r2SCAN ΔSCF on r2SCAN+rVV10 geometries gives a surface O atom (bonded to 3 Ti, and to Hf of the adsorbate; 0.2 Å above the adsorbate-free surface's top heavy atom) beside intact adsorbed HfBr4 on TiN(111), with a full layer of O in the places of the next N, and H on one O in three (coverage 1.08 per nm²) (remark: its lab check passed, but had no case like this; an idealized termination) an O 1s core-level binding energy relative to E_F (calibrated against one experimental peak) of 531.40 eV.
PBEsol ΔSCF on r2SCAN geometries gives N on O's site next to S on O's site in wurtzite ZnO (P63mc) (charge -1, atom: Zn with 1 N at 1.90 Å, 2 O at 2.00 to 2.01 Å and 1 S at 2.27 Å, 1.9 Å from the defect) (remark: such values missed their lab check, which had only other elements) a Zn 2p core-electron binding energy shift (ΔCEBE) relative to the pristine lattice of -0.75 eV.
harmonic transition-state theory on r2SCAN+rVV10//rev-vdW-DF2 gives the reaction Ir(Me-amd)* → Ir(CH3NC(CH3)NCH2)* + H* on Ir(111) (Me-amd: N,N'-dimethylacetamidinate) (remark: the same calculation in rev-vdW-DF2 missed its lab check on barriers) a lg(k_fwd/s⁻¹) at 200 °C of 5.0, a lg(k_fwd/s⁻¹) at 300 °C of 6.1, a lg(k_fwd/s⁻¹) at 400 °C of 6.9 and a common logarithm of the rate constant of the back reaction in s⁻¹ per site, at 300 °C and unit coverages of 3.6.
ωB97M-V//ωB97X-D3(BJ) gives the reaction MoCl(CO)2⁺(g) → Mo(CO)2⁺(g) + Cl(g) (remark: not checked against measurements; a ground state's spin is unsure) a fragmentation energy at 0 K of 3.29 eV.
PBEsol + non-self-consistent spin-orbit coupling on rescaled r2SCAN geometries predicts that an isolated 1.75 nm thick (100) slab of CoSi (P213) (thickness: 32 atomic layers, termination on both faces: Co/Si cut 0.87 Å above the next Co/Si layer, temperature: 300 K, current direction: less conductive in-plane <100>) (remark: not checked against measurements; functionals differ widely on its moments) has a Sharvin conductance per width G_Sh/W at a Fermi-level offset of -0.2 eV of 5.14 G₀/nm, a Sharvin conductance per width G_Sh/W at a Fermi-level offset of -0.1 eV of 4.15 G₀/nm, a Sharvin conductance per width G_Sh/W at a Fermi-level offset of +0.1 eV of 4.98 G₀/nm and a Sharvin conductance per width G_Sh/W at a Fermi-level offset of +0.2 eV of 4.18 G₀/nm.
r2SCAN on HSE06 geometries gives interstitial Ru in monoclinic HfO2 (P21/c) (charge +1, spin 1/2, about Ci symmetry, nucleus: Ru with 4 O at 2.06 to 2.07 Å and 2 Hf at 2.52 Å, part of the defect and with the most spin) (remark: transition-metal guests' couplings missed their lab check; the orbital term is left out, and may be large) a ¹⁰¹Ru isotropic hyperfine constant of -131 MHz and a ¹⁰¹Ru uniaxial hyperfine parameter (A∥ − A_iso)/2 of -21.6 MHz.
ωB97M-V//r2SCAN+rVV10 gives the ligand transfer F* + Al(CH3)3 → CH3* + AlF(CH3)2, which hands CH3 to a top Al atom (originally bonded to 4 F and 2 O) on amorphous AlOF (1.39 nm^2 surface supercell) (remark: not checked against measurements; one site of one small amorphous model; the starting site has a lower form) an adsorption energy before reaction (negative if bound) of -1.45 eV and an E_rxn, isolated reactants to isolated products of 0.14 eV.
r2SCAN predicts that an O atom (bonded to 3 In at 2.07 to 2.10 Å) in amorphous InGaZnO4 (cooled at 270 K/ps) (defect-free, quenched sample 5) (remark: such values missed their lab check; a learned potential made the glass) has a ¹⁷O quadrupole coupling C_Q (eQV_zz/h) of 4.82 MHz and an EFG asymmetry parameter η of 0.28.
HSE06 predicts that an N DB with three Ga back bonds near the Al2O3/(0001) GaN interface (1.0 Å into the GaN from interface 2, the N face, (000-1), of GaN against Al2O3, total charge +1, reaction: among the atoms of N-H + H on an anion, a step that breaks N-H, O-H, Al-O, Al-O and Al-O and forms N-H, O-Al and O-H) (remark: one path at one site in one model; a more direct path may be much lower; more than one step, with one saddle converged; not checked against measurements) has an energy of the transition state measured from the separated neutral dangling bond, H2 gas molecule and hole at the top of the GaN valence band of -2.65 eV.
rev-vdW-DF2 on r2SCAN+rVV10 geometries gives Sb adatom on free-standing monovacancy graphene (one C atom missing) (remark: not checked against measurements) a through-plane migration barrier across the sheet from the landing site of 5.63 eV.
HSE06 on r2SCAN geometries gives a Ga atom (neighbours O at 1.78, 1.83, 1.88 and 1.90 Å; nearest metal Ga at 2.97 Å; 4.34 Å from the defect) at an O vacancy (charge +1; the missing O was bonded to 3 Ga; nearest metals Ga at 1.8 Å, Ga at 1.8 Å, Ga at 2.6 Å, Ga at 3.5 Å and Ga at 3.5 Å) in amorphous Ga-Zn mixed oxide with a molar Ga-to-Zn ratio of 2:1 (remark: not checked against measurements; a learned potential made the glass; this method's Ga and In couplings were 30 to 70% too small in two measured radicals; the isotropic part lacks core polarization; this form is never the stable one in HSE06) an isotropic hyperfine coupling a_iso of gallium-69 of 51.9 MHz, a smallest-magnitude principal component of the ⁶⁹Ga HFC tensor of 49.2 MHz, an intermediate-magnitude principal value of the ⁶⁹Ga hyperfine tensor of 49.5 MHz and a largest-magnitude principal value of the ⁶⁹Ga hyperfine tensor of 56.8 MHz.
rev-vdW-DF2 gives cyclo-CH(CH2CH3)CH2CH2CH2CH2_ads at the Ru(0001) surface (remark: this method missed its lab check) a ΔE_ads (negative for stable adsorption) of -0.85 eV and an E_f (vs. CH4(g), H2(g)) of 3.78 eV.
r2SCAN predicts that wurtzite GaN with Zn on 4.17% of the cation sites and O on 4.17% of the anion sites (stress-free, one quasi-random Ga46Zn2N46O2 cell) (remark: not checked against measurements) has a longitudinal bulk acoustic wave velocity along the c axis, open circuit of 8.04 km s⁻¹.
r2SCAN+rVV10 predicts that the etch step (*Si)2(*SiH)SiH + HBr(g) → (*Si)2(*SiH)SiBr + H2(g) (HBr replacing H) on Si(100) 2×1 with both atoms of every dimer bearing one H (1.18 nm^2 surface supercell) (remark: not checked against measurements) has an adsorption energy before reaction (negative if bound) of -0.17 eV, an E_rxn, isolated reactants to isolated products of -0.92 eV, an E(adsorbed products) − E(separated reactants) of -0.95 eV and a reaction energy of the product desorption step of 0.03 eV.
DD-RSH-CAM gives a Zn_Al center in Al7BN8 (Cm) (chemically ordered alloy, 4b site, 4 N neighbors, mean bond length 1.90 Å) (remark: a further charge may be stable; this method missed its lab check) a max. stable charge state q of 3 e.
r2SCAN+rVV10 predicts that polar orthorhombic (Pca21) Hf0.5Zr0.5O2 with Yb on 6.25% of the cation sites and compensating vacancies on 1.56% of the O sites (fully relaxed at zero stress, one Hf15Zr15Yb2O63 special quasirandom structure, uniform switching path that exchanges the polar and spacer layers) (remark: not checked against measurements) has a polarization reversal barrier of 49.2 meV per formula unit, an E_reversed − E_initial (dopants fixed in place) of 14.7 meV per formula unit and a P_s along c (ΔP/2) of 49.2 μC/cm2.